When gaseous MgCp(vinyl) (name: (cyclopentadienyl)(vinyl)magnesium) is calculated with binary-encounter-Bethe (BEB) theory on Hartree-Fock orbitals with an ωB97M-V threshold (remark: not checked against measurements), the electron-impact total ionization cross section (TICS) at 70 eV is 18.4 Å², the electron-impact total ionization cross section (TICS) at 100 eV is 17.7 Å², the electron-impact total ionization cross section (TICS) at 200 eV is 13.7 Å², the electron-impact total ionization cross section (TICS) at 500 eV is 7.90 Å² and the electron-impact total ionization cross section (TICS) at 1000 eV is 4.76 Å².
We ran TASK on Si_C near the interface of 4H-SiC(11-20) capped with nitrided SiO$_2$ (interface 2, 3.8 Å deep in SiC (4H polytype), site with Si coordination number 4) (remark: one site in one model; the same calculation in HSE06 missed its lab check) and found that its ε(+1/0) − E$_{VBM}$, 4H-SiC is 0.12 eV.
We ran DFT-LDA on zinc blende AlN with Mg on 8.33% of the cation sites and Ge on 8.33% of the cation sites (stress-free, one quasi-random Al40Mg4Ge4N48 cell) (remark: the same calculation in HSE06 missed its lab check) and found that its calculated band gap E$_g$ (counting any defect levels) is 2.37 eV.
We ran DD-PBE0 on HSE06 geometries on Mg on Ga's site next to Mg on Ga's site in β-Ga2O3 (C2/m) (charge 0, spin 1, on the Ga site with 4 O at a mean 1.84 Å and the Ga site with 6 O at a mean 2.00 Å, about C1 symmetry, nucleus: O with 3 Ga at 1.86 to 2.00 Å, 2.48 Å from the atom with the most spin) and found that its isotropic ¹⁷O HFCC is -18.3 MHz, its anisotropic ¹⁷O hyperfine coupling constant b (A∥ = a + 2b) is -12.6 MHz, its ¹⁷O C$_Q$ is 3.08 MHz and its ∫(ρ↑ − ρ↓) dV over the atom's Voronoi cell is 0.143 electrons.